DFT-PBEsol predicts that tetragonal PdCoGe (No. 129) has a volume of 13.2 A^3/atom.